Calculations on the monoclinic AgBO$_2$(001) surface in C2/c (t$_{film}$ = 5.7 Å) with HSE12 yield a theoretical smallest direct gap of 4.483 eV.